Computed values

Crystal, Space group, Case, Functional, Remark, Result
cubic Y2O3, Ia-3, "Sb migration by the interstitial mechanism, path: the lowest for long-range travel, charge -1", DFT (PBEsol), a rival form or path lies close; not checked against measurements, "pressure derivative of the migration barrier, dE_m/dP -1.2 Å^3; dE_m/dε for in-plane biaxial strain, (001) plane (ε > 0 in tension, min. over orientations) -127 meV/%; dE_m/dε for in-plane biaxial strain, (001) plane (ε > 0 in tension, max. over orientations) 191 meV/%; smallest signed change in migration barrier per unit tensile strain over all orientations, uniaxial stress along [110] -135 meV/%; highest change in migration barrier per unit tensile strain over all orientations, uniaxial stress along [110] 161 meV/%"
zinc blende AsGa, -, "vacancy-mediated Se diffusion on the As sublattice, path: the lowest for long-range travel, charge -2", DFT (r2SCAN), a rival form or path lies close; this method missed its lab check, "pressure derivative of the migration barrier, dE_m/dP -9.7 Å^3; dE_m/dε for in-plane biaxial strain, (001) plane (ε > 0 in tension, min. over orientations) -41 meV/%; dE_m/dε for in-plane biaxial strain, (001) plane (ε > 0 in tension, max. over orientations) 129 meV/%; smallest signed change in migration barrier per unit tensile strain over all orientations, uniaxial stress along [110] -104 meV/%; highest change in migration barrier per unit tensile strain over all orientations, uniaxial stress along [110] 156 meV/%"
wurtzite BeO, -, "vacancy-mediated In diffusion on the Be sublattice, path: the lowest for long-range travel within one plane, charge -1", hybrid DFT (HSE06), a rival form or path lies close; not checked against measurements, "pressure derivative of the migration barrier, dE_m/dP 3.0 Å^3; rate of change of the diffusion barrier with equibiaxial tensile strain in the (001) plane -107 meV/%; smallest signed change in migration barrier per unit tensile strain over all orientations, uniaxial stress along [100] -84 meV/%; highest change in migration barrier per unit tensile strain over all orientations, uniaxial stress along [100] -8 meV/%"
cubic AlAs, -, "Sn(i) diffusion, path: the lowest for long-range travel, charge +2", DFT (PBEsol), a rival form or path lies close; not checked against measurements, "pressure derivative of the migration barrier, dE_m/dP -1.1 Å^3; dE_m/dε for in-plane biaxial strain, (001) plane (ε > 0 in tension, min. over orientations) -13 meV/%; dE_m/dε for in-plane biaxial strain, (001) plane (ε > 0 in tension, max. over orientations) 40 meV/%; smallest signed change in migration barrier per unit tensile strain over all orientations, uniaxial stress along [110] -58 meV/%; highest change in migration barrier per unit tensile strain over all orientations, uniaxial stress along [110] 46 meV/%"